DFT results

Task: estimate the DFT-PBEsol result for the (100) surface of MgSn2 (space group C2/m) (9.5 Å film).
Answer: work function Φ 4.26 eV

Task: estimate the DFT-PBEsol result for the (11-20) facet of SrCoGe2 (space group #166) (slab thickness = 4.0 Å).
Answer: γ_surf 1.08 J m-2

Q: What does r²SCAN+rVV10 give for a neutral Se vacancy (V_Se) (site 1 of 4) in W3SnS4Se4 (space group #6) (periodic cell with 24 atoms)?
A: The mean outward relaxation of the nearest neighbours around the defect is -0.049 Å and the maximum host-atom displacement is 0.486 Å.

Q: What does DFT-PBEsol give for In4NP2As (space group Cm)?
A: The ΔEf is -0.05 eV atom⁻¹.